Compound & Space group & Case & Method & Remark & Mean density of states in a window of roughly ±0.2 eV centred on E$_F$ [states/eV per atom] \\
\hline
Pd-Au compound PdAu & - & (11$\bar{2}$0) slab, about 7 Å thick ({110} on the underlying cubic axes) & DFT-PBEsol & doubtful & 0.777 \\
TiNbCN & P3m1 & (11-20) surface, 8.9 Å film & DFT-PBEsol & - & 0.481 \\
TiHf$_3$C$_2$N$_2$ & P4mm & (110)-oriented surface, 11.4 Å film & DFT-PBE & - & 0.242 \\
Zr-Ga compound Zr$_3$Ga$_2$ & P4/mbm & (100)-oriented surface, 11.0 Å film & DFT-PBE & - & 1.325 \\
tungsten molybdenum silicide (W$_3$MoSi$_8$) & Immm & (010)-oriented surface, 11.8 Å film & DFT-r2SCAN & - & 0.339 \\
CoPdSi2 & P21 & (100) surface, 4.6 Å film & DFT-PBE & - & 0.580 \\
rutile-type WO$_2$ & - & (100)-oriented surface, 10.0 Å film & DFT-PBEsol & - & 0.331 \\
AgCu & - & (001) film, about 9 Å thick & DFT-PBEsol & - & 0.286 \\
ZrTiN2 & Pmmn & (100) surface, 7.7 Å film & revPBE & - & 0.415 \\
Nb$_2$HfCN$_2$ & P$\bar{3}$m1 & (10$\bar{1}$0)-oriented surface, 8.2 Å film & DFT-PBEsol & - & 0.399 \\
alpha-Sc & - & (10$\bar{1}$0)-oriented surface, 11.4 Å film & DFT-PBEsol & - & 1.895 \\
LaLi4Rb & P6/mmm, #191 & - & DFT-PBEsol & - & 0.870 \\
L12 Cu$_3$Pd & - & (111)-oriented surface, 4.3 Å film & PW91 & - & 0.403 \\
MoOS & P4/nmm & sheet, 1 layer & DFT-PBE & - & 0.517 \\
La-Sn compound La$_3$Sn$_7$ & Cmmm & (100)-oriented surface, 6.8 Å film & DFT (LDA) & - & 0.666 \\
Ir-Cu-Al compound IrCuAl$_4$ & I422 & (100)-oriented surface, 9.1 Å film & DFT-PBE & - & 0.387 \\